First-principles data

| Compound | System | Method | Remark | Quadrupole coupling C_Q of ¹⁷O [MHz] |
|---|---|---|---|---|
| amorphous phase of In-Ga-Zn-O with 1:1:4 cation stoichiometry | O atom (bonded to 1 In, 1 Ga and 2 Zn at 1.86 to 2.28 Å), no defects, quench #4 | r2SCAN with semicore states | such values missed their lab check; a learned potential made the glass | -2.10 |